First-principles data

r²SCAN gives monoclinic K2MnS4Zn2 (C2/m) a total magnetic moment per atom of 0.00 μB per atom. r2SCAN+rVV10 predicts that triclinic Cl2F3Os (P-1) has a total magnetic moment per atom of 0.00 μB per atom. r2SCAN+U gives Ca2CrReO6 (P21/c) a total magnetic moment per atom of 0.10 μB per atom. r²SCAN predicts that Zr2Mn5AlB2 (P4/mbm) has a total magnetic moment per atom of 0.93 μB per atom. r2SCAN+U predicts that rhombohedral Ce2F4S (R-3m) has a total magnetic moment per atom of 0.29 μB per atom. r²SCAN gives hexagonal Co3Sc2Zn (P6_3/mmc) a total magnetic moment per atom of 0.61 μB per atom. r²SCAN gives orthorhombic AsMnZr (Pnma) a total magnetic moment per atom of 0.00 μB per atom. r2SCAN+rVV10 gives Fr2GdAgCl6 (Fm-3m) a total magnetic moment per atom of 0.70 μB per atom.